Simulation summary

When AgCu4S4 [P-3m1] is calculated with PET-OMat-S (machine-learned potential), the ΔE_f is -0.16 eV per atom.